DFT results

HSE06+D3 gives an ultrathin sheet of Si2Te2I (P-1, No. 2) (2 layers) an ionization potential (IP) of 5.34 eV.
HISS+SOC gives a (11-20)-oriented surface of BaTiF6 (barium hexafluorotitanate) (R-3m, No. 166) (11.1 Å film) an ionization potential (IP) of 11.56 eV.
hybrid DFT (HSE06) predicts that the (100) surface of Cd2HgTe3 (Pmn21) (9.2 Å film) has an ionization potential (IP) of 5.63 eV.
DFT (r2SCAN) gives a (11-20)-oriented surface of AlScY2O6 (R-3, No. 148) (5.5 Å film) an ionization potential (IP) of 6.29 eV.
DFT (r2SCAN) predicts that the (110) surface of ZnTiO3 (P-1) (11.7 Å film) has an ionization potential (IP) of 6.31 eV.
hybrid DFT (HSE06) gives a (11-20)-oriented surface of Cu2SrSe2 (P-3m1, No. 164) (6.2 Å film) an ionization potential (IP) of 4.29 eV.
PBEsol+D3(BJ) predicts that the (11-20) surface of In4P3As (R3m) (4.2 Å film) has an ionization potential (IP) of 5.32 eV.
hybrid DFT (HSE06) gives the (001) surface of La2PtN2 (I4/mmm) (12.6 Å film) an ionization potential (IP) of 2.72 eV.
DFT (r2SCAN) predicts that the (100) surface of MgHgTe2 (Pmn21) (9.2 Å film) has an ionization potential (IP) of 5.62 eV.
DFT-LDA predicts that a (010)-oriented surface of ZrLa2CaO6 (P21/c, No. 14) (9.0 Å film) has an ionization potential (IP) of 5.63 eV.
optPBE-vdW gives the (010) surface of MgCu2SiSe3Te (Cm) (4.1 Å film) an ionization potential (IP) of 5.61 eV.
r²SCAN+rVV10 gives an ultrathin sheet of ordered PdSe0.5S1.5 (Pc, No. 7) (1 layer) an ionization potential (IP) of 5.48 eV.